Simulation summary

[LAK on r²SCAN geometries] amorphous phase of InGaZnO4 (270 K/ps quench), O atom (bonded to 3 In and 1 Ga; 2.93 Å from the defect) at an O vacancy holding one H (charge -1; as H on metal; the missing O was bonded to 2 In and 1 Ga; nearest metals Zn at 1.7 Å, In at 2.0 Å, In at 2.5 Å, Zn at 3.0 Å and Ga at 3.5 Å) (remark: such values missed their lab check; a learned potential made the glass; it may ionize in a larger cell; metals trap two of the electrons, and in HSE06 such forms are almost never as stable as charge +1): quadrupole coupling C_Q of ¹⁷O = -1.50 MHz